Crystal  Case  Theory  Remark  Shortest Zn–O bond [Å]  max. Zn-O bond distance [Å]  Bond length between surface Zn and adsorbate N [Å]
bare w-ZnO(10-10)  surface Zn atom (bonded to 3 O, and to N of the adsorbate; 0.1 Å above the adsorbate-free surface's top heavy atom) beside the adsorbed product of the step SiH3* → SiH2* + H* (earlier: SiH3(NiPr2) dissociates at its bond to NiPr2), coverage 0.75 × 10¹⁴ cm⁻²  r²SCAN+rVV10  the product may have lower forms  1.96  2.03  2.04